compound; symmetry; case; method; remark; result
CoIr₂Mn; P4/mmm; Cr_Mn, 1-in-8 replacement; r2SCAN+rVV10; doubtful: the run may have ended in a false, metastable or unconverged electronic or spin state; "near-Fermi-level density of states (DOS, window half-width ≈ 0.4 eV) 1.010 states/eV per atom; spin polarization P close to the Fermi level 14.61 %; net spin magnetic moment per cell 40.28 Bohr magnetons; maximum atom-resolved spin moment 3.452 Bohr magnetons"
ordered Si₀.₅Sn₀.₅; Cm; Sb_Sn (site 5 of 5), 1-in-15 replacement; r2SCAN; -; "calculated widest band gap in the vicinity of the Fermi level 0.377 eV; calculated HOMO-LUMO gap 0.000 eV"
Ti₃HfC₂N₂; R3m; -; TM; -; calculated VBM–CBM gap 0.00 eV
CoFeSi; -; (010) film, approximately 7 Å thick, with Rh on the outermost Co sites; r2SCAN; doubtful; "near-Fermi-level density of states (DOS, window half-width ≈ 0.2 eV) 0.421 states/eV per atom; spin polarization P close to the Fermi level -37.33 %; maximum atom-resolved spin moment 2.980 Bohr magnetons"